DFT results

When the H_i-Mo_W complex in 2H-tungsten diselenide (2H polytype, at the measured lattice, charge +1, atom: Mo with 6 Se at 2.52 to 2.53 Å, part of the defect) is calculated with r²SCAN ΔSCF (remark: such values missed their lab check, which had only other elements), the ΔEB(Mo 3d) relative to Mo_W (q = 0) is 0.35 eV, the Mo 3d initial-state CLS vs. Mo_W (q = 0) is 0.35 eV and the final-state contribution to the Mo 3d core-level shift relative to Mo on the W site in charge state 0 is 0.00 eV.
We ran LC-ωPBE-D3(BJ)/SMD//B3LYP-D4 on the cleavage of the Si–N bond of the silicon nitride cluster model Si(NH2)2(OH)-NHSiH3 by H3PO4 in aqueous solution (1 additional explicit water molecule(s), etchant 1 mol/L, associative pathway) (remark: this method missed its lab check; probably overstates the barrier, as another protonated group would leave first; ωB97M-V's Si-N barriers are far below those from measured etch rates) and found that its ΔG‡ at 25 °C (maximum rise in G from the reactants or any prior minimum) is 36.6 kJ mol⁻¹ and its log10 of the per-bond transition state theory rate in s⁻¹ at 25 °C in 1 M etchant is 6.4.